Simulation summary

At the r2SCAN level, Zr4NbMoC2N2 (Pmma) shows a magnetic moment per atom of 0.00 μ_B/atom.

At the r2SCAN level, LuScMg4Rh4 intermetallic (P4/mmm) shows a magnetic moment per atom of 0.00 μ_B/atom.

According to r2SCAN, monoclinic cadmium(II) hydroxide has a magnetic moment per atom of 0.00 μ_B/atom.

At the r2SCAN level, Ti3Ru2Pb2 intermetallic (I4/mmm) (remark: the magnetic order is undecided) shows a magnetic moment per atom of 0.19 μ_B/atom.